Simulation summary

1. wurtzite zinc(II) oxide, copper-vacancy pair (Cu_Zn–V_Zn), charge 0, spin 3/2, about C1 symmetry, nucleus: Zn with 4 O at 1.94 to 2.00 Å, 5.63 Å from the atom with the most spin: r²SCAN on HSE06 geometries (remark: another electronic state than HSE06's; sensitive to the k-mesh; the isotropic part lacks core polarization) isotropic hyperfine coupling constant of ⁶⁷Zn -6.17 MHz, Zn-67 anisotropic HFCC A_dip (A∥ = A_iso + 2A_dip) -0.64 MHz